Computed values

Crystal  Method  Al-Br distance (new bond in the first product) [Å]  Al-Br Mayer bond order (new bond in the first product)  Hirshfeld charge on the Al in the first product [e]  H-C distance (new bond in the second product) [Å]  H-C Mayer bond order (new bond in the second product)
protolytic ligand exchange Al(CH3CH(CH3)O)(CH3)2 + HBr → Al(CH3CH(CH3)O)(CH3)Br + CH4 in the gas phase  ωB97X-D3(BJ)  2.26  1.13  0.58  1.10  1.00